Calculated properties

We ran r2SCAN+rVV10 on the 121Sb Mössbauer spectrum of SrSnSb in Cmcm and found that its chemical isomer shift of antimony with respect to InSb is 0.50 mm/s, its nuclear quadrupole coupling constant of antimony is 9.71 mm/s, its V_zz(Sb) is -22.1 ×10²¹ V/m² and its η of the EFG at Sb is 0.12.
We ran r²SCAN on RbNb4Cl11 in #51 and found that its first-neighbor distance r(Nb–Cl) is 2.41 Å and its first-neighbor distance r(Rb–Cl) is 3.53 Å.